Computed values

Ru3 Th1 (space group Pmma) / r2SCAN / G 68 GPa / E 177 GPa
Ge1 Li2 Mg2 Te1 (space group R-3m) / r²SCAN+rVV10 / G 33 GPa / E 79 GPa
strontium monogermanide (space group P2₁2₁2₁) / PBEsol / G 23 GPa / E 57 GPa
ordered Ta₂Se₀.₅S₀.₅ (space group P4/nmm) / r²SCAN+D4 / G 49 GPa / E 124 GPa
Ag1 In3 Se3 Te2 (space group P1) / r²SCAN+rVV10 / G 15 GPa / E 40 GPa
MnAs2O6 (space group P-31m) / r2SCAN / G 75 GPa / E 194 GPa
Bi10Ge4O23 (space group P1) / r2SCAN / G 36 GPa / E 90 GPa
silicon(IV) oxide (space group P-1) / r2SCAN / G 20 GPa / E 46 GPa [measured: SiO2 (amorphous, fused silica): Young's modulus 72 GPa (298 K); SiO2 (amorphous, silica glass): shear modulus 31.2 GPa]
magnesium difluoride (space group Pbcn) / r2SCAN / G 53 GPa / E 136 GPa [measured: MgF2 (P42/mnm): shear modulus 54.7 GPa; MgF2 (tetragonal, P42/mnm): Young's modulus 138.5 GPa]
B1 Lu1 O5 Si1 (space group P2₁/c) / r2SCAN / G 44 GPa / E 106 GPa
KHf4Si6Te2 (space group Cmmm) / r²SCAN+rVV10 / G 58 GPa / E 142 GPa
Ca2MoRe2O12 (space group C2/c) / r2SCAN / G 25 GPa / E 63 GPa
As1 S1 Sc2 (space group R-3m) / r2SCAN / G 66 GPa / E 160 GPa
Al1 Re1 Ru1 Si2 (space group I4mm) / PBEsol / G 144 GPa / E 357 GPa
Sc4 Te5 (space group I4/m) / r2SCAN / G 35 GPa / E 86 GPa
O6 Pa2 Sn1 (space group C2/c) / r2SCAN / G 51 GPa / E 132 GPa
Cs2 F9 Nb3 (space group C2/m) / r²SCAN+rVV10 / G 5 GPa / E 14 GPa
CuPd(NO3)4 (space group P21) / r²SCAN+U+rVV10 / G 9 GPa / E 22 GPa
B4 Bi1 Lu1 O12 Sc2 (space group P1) / r2SCAN / G 51 GPa / E 135 GPa
Cu1 In2 Li1 Te8 Zn4 (space group P-42m) / r²SCAN+rVV10 / G 20 GPa / E 53 GPa
SrNb2O6 (space group P21/c) / r2SCAN / G 62 GPa / E 159 GPa
Be4 Hf1 N4 (space group R3m) / r2SCAN / G 119 GPa / E 300 GPa
ordered Rb₂Ba₀.₅Ca₀.₅H₄ (space group Pmna) / r2SCAN / G 9 GPa / E 22 GPa
N3 Nb2 (space group P-4m2) / r2SCAN / G 174 GPa / E 444 GPa
Nb5 Sb1 Se3 (space group Cm) / r²SCAN+rVV10 / G 64 GPa / E 163 GPa
Ir2 Mg2 Sc1 (space group I4/mmm) / r2SCAN / G 63 GPa / E 157 GPa
Sc2Mg2Zr2Nb4CuAl9 (space group R-3m) / PBEsol / G 74 GPa / E 183 GPa
B8 Hg2 Sc5 (space group P-3m1) / r2SCAN / G 73 GPa / E 187 GPa
chalcopyrite AgGaSe2 (space group I-42d) / r²SCAN+rVV10 / G 15 GPa / E 41 GPa
Zr5CTe3 (space group Pnma) / PBEsol / G 36 GPa / E 96 GPa
Ti5Sn2B8 (space group P-6m2) / r2SCAN / G 157 GPa / E 366 GPa
Hf7 Mg1 N6 O6 (space group Pa-3) / r2SCAN / G 102 GPa / E 265 GPa